A surface Ti atom (bonded to H and 5 N, and to B of the adsorbate; 0.1 Å below the adsorbate-free surface's top heavy atom; one of 2 alike) beside intact adsorbed BH3 on clean TiN(100) slab (coverage = 0.86/nm2) was studied in RPBE ΔSCF on r2SCAN+rVV10 geometries (remark: its lab check passed, but had no case like this), where its core-level Ti 2p3/2 binding-energy shift (relative to the substrate's own line) equals 0.07 eV.